HSE06 on r2SCAN geometries predicts that a Ga atom (neighbours O at 1.84, 1.85, 1.87 and 1.88 Å; nearest metal In at 3.00 Å; 2.71 Å from the defect) at interstitial H (charge 0; as H on metal; nearest metals In at 2.2 Å, Ga at 2.7 Å, Ga at 2.9 Å, Zn at 3.0 Å and Zn at 3.0 Å) in amorphous mixed oxide of indium, gallium and zinc in the atomic proportions 1:3:2 (remark: a learned potential made the glass; this method's Ga and In couplings were 30 to 70% too small in two measured radicals; the isotropic part lacks core polarization; this form is never the stable one in HSE06) has a Fermi contact term of the ⁶⁹Ga nucleus of -19.8 MHz, a smallest-magnitude principal value of the ⁶⁹Ga hyperfine tensor of -19.3 MHz, a ⁶⁹Ga hyperfine coupling Ayy (intermediate-magnitude principal value) of -19.9 MHz and a principal ⁶⁹Ga hyperfine coupling constant of largest magnitude of -20.3 MHz.

r2SCAN+rVV10 predicts that magnesium- and zirconium-codoped wurtzite AlN, with 25% and 25% of cation sites occupied, respectively (stress-free, one quasi-random Al24Mg12Zr12N48 cell, single domain) (remark: this method missed its lab check) has a piezoelectric coefficient d33 of 42.6 pm/V, a piezoelectric coefficient d31 of -15.1 pm/V, a piezoelectric coefficient d15 of -2.8 pm/V and a substrate-clamped piezoelectric response d33,f along c of 19.47 pm/V.